Computed values

compound	space group	case	functional	remark	result
HfZrO4	Pc	Al on Hf's site next to Ta on Hf's site, an ordered alloy	DFT-HSE06	some electrons of Al_Hf–Ta_Hf(-5) may be the host's own; Al_Hf–Ta_Hf(-5) may not be converged; some electrons of Ta_Hf(-4) may be the host's own	binding energy ((Al_Hf-Ta_Hf)′′′′′ formed from Al_Hf′ + Ta_Hf′′′′, positive = bound) -0.21 eV
ZnF2	Pbcn	(011) surface, ending in F over Zn	DFT-r2SCAN	-	surface formation energy 0.76 J/m^2
Ni0.625Zn0.375WO4	P2/c	random alloy	r2SCAN+U	-	volume per atom 10.8 Å3/atom
ScPS4	P-1	-	DFT-HSE06	-	theoretical monolayer bandgap E_g 3.00 eV